With r2SCAN, we obtain for InKCs₂Br₂Cl₂ (No. 10) (remark: doubtful: the cell and its end members may not have kept one structure) a formation energy referenced to the P2/m phases of Cs₂KInBr₄ and Cs₂KInCl₄ of 9.785 meV atom⁻¹.